DFT results

With DFT-r2SCAN, we obtain for MnTi2S6 [C2/m] (remark: the magnetic order is undecided) a net magnetization of 0.0 μB per atom.

With DFT-r2SCAN, we obtain for Sc4Cr2O9 [P-3c1] a net magnetization of 0.0 μB per atom.

With DFT-r2SCAN, we obtain for SrBi3O6 [R-3] a net magnetization of 0.1 μB per atom.

Calculations on NaIn5S8 [F-43m] with r2SCAN+rVV10 yield a net magnetization of 0.0 μB per atom.

Calculations on Pt6B [C2/c] with DFT-r2SCAN yield a net magnetization of 0.0 μB per atom.

Calculations on GeIBr [P3m1] with HSE06+D3 yield a net magnetization of 0.0 μB per atom.

Calculations on Mg2Zr [C2/m] with DFT-r2SCAN yield a net magnetization of 0.0 μB per atom.

With HSE06+D3, we obtain for CaSn2O3 [Pnma] a net magnetization of 0.0 μB per atom.